First-principles data

1. MoP [P-6m2], WC-type structure, in tension along [0001], other stresses relaxed: DFT-r2SCAN stiffness of the softest long-wavelength acoustic wave (at 12.5% tensile strain) 55.6 GPa, stiffness of the softest long-wavelength acoustic wave (at 15% tensile strain) 51.4 GPa
2. cubic NaCl [No. 225], under (111)[11-2] shear, all other stress components relaxed: DFT-r2SCAN (remark: past the first instability in r2SCAN) stiffness of the softest long-wavelength acoustic wave (at 28% shear strain) 2.0 GPa, stiffness of the softest long-wavelength acoustic wave (at 31.5% shear strain) 0.3 GPa, stiffness of the softest long-wavelength acoustic wave (at 35% shear strain) -1.3 GPa
3. hexagonal IrAl₃ [No. 194], Na₃As-type phase, stretched in the [10-10] direction under uniaxial stress conditions: DFT-r2SCAN stiffness of the softest long-wavelength acoustic wave (at 12.5% tensile strain) 30.3 GPa
4. hexagonal Hf [No. 194], under uniaxial tension along [2-1-10], all other stress components relaxed: DFT-r2SCAN stiffness of the softest long-wavelength acoustic wave (at 6.2% tensile strain) 20.6 GPa
5. hexagonal TaSi₂ [No. 180], C40, tension ∥ [2-1-10], all other σ_ij = 0: DFT-r2SCAN stiffness of the softest long-wavelength acoustic wave (at 15% tensile strain) 34.9 GPa
6. cubic BaF₂ [No. 225], C1 fluorite lattice, fully relaxed shear along [110] on the (001) plane: DFT-r2SCAN stiffness of the softest long-wavelength acoustic wave (at 14% shear strain) 18.3 GPa, stiffness of the softest long-wavelength acoustic wave (at 21% shear strain) 10.5 GPa
7. tetragonal SnO₂ [No. 136], rutile structure, uniaxial tensile stress along [100]: DFT-r2SCAN stiffness of the softest long-wavelength acoustic wave (at 15% tensile strain) 40.2 GPa, stiffness of the softest long-wavelength acoustic wave (at 22.5% tensile strain) 26.0 GPa
8. cubic InSb [No. 216], under (111)[-1-12] shear, all other stress components relaxed: DFT-r2SCAN stiffness of the softest long-wavelength acoustic wave (at 28% shear strain) 1.6 GPa
9. cubic TaC [No. 225], under uniaxial tension along [110], all other stress components relaxed: DFT-r2SCAN stiffness of the softest long-wavelength acoustic wave (at 7.5% tensile strain) 156.3 GPa
10. cubic NiSi₂ [No. 225], fluorite lattice, pulled along [110], free to deform laterally and in shear: DFT-r2SCAN stiffness of the softest long-wavelength acoustic wave (at 12.5% tensile strain) 37.8 GPa, stiffness of the softest long-wavelength acoustic wave (at 15% tensile strain) 20.4 GPa
11. cubic Al₃Sc [No. 221], L1₂ structure, shear on (001) along [110], all other stresses relaxed: DFT-r2SCAN stiffness of the softest long-wavelength acoustic wave (at 14% shear strain) 27.7 GPa, stiffness of the softest long-wavelength acoustic wave (at 21% shear strain) 9.7 GPa
12. tetragonal Ru₂Al₃ [No. 139], structure type Os₂Al₃, shear plane (010), shear direction [100], other σ_ij = 0: DFT-r2SCAN (remark: past the first instability in r2SCAN) stiffness of the softest long-wavelength acoustic wave (at 24.5% shear strain) 16.8 GPa, stiffness of the softest long-wavelength acoustic wave (at 28% shear strain) 11.2 GPa
13. hexagonal WC [No. 187], WC-type structure, under hydrostatic tension: DFT-r2SCAN stiffness of the softest long-wavelength acoustic wave (at 8% mean linear strain) 125.6 GPa, stiffness of the softest long-wavelength acoustic wave (at 10% mean linear strain) 91.6 GPa
14. tetragonal NbAl₃ [No. 139], D0_22, uniaxial-strain loading perpendicular to (100), no lateral relaxation: DFT-r2SCAN (remark: past the first instability in r2SCAN) stiffness of the softest long-wavelength acoustic wave (at 18% tensile strain) 10.1 GPa, stiffness of the softest long-wavelength acoustic wave (at 21% tensile strain) -7.4 GPa
15. MoSi2 [P6222], C40 structure, in tension along [0001], other stresses relaxed: DFT-r2SCAN (remark: treated as a metal, though r2SCAN gives it a small gap) stiffness of the softest long-wavelength acoustic wave (at 10% tensile strain) 94.6 GPa, stiffness of the softest long-wavelength acoustic wave (at 12.5% tensile strain) 83.9 GPa
16. cubic W [No. 223], A15 phase, pure shear stress on the (001) plane in the [010] direction: DFT-r2SCAN stiffness of the softest long-wavelength acoustic wave (at 24.5% shear strain) 29.5 GPa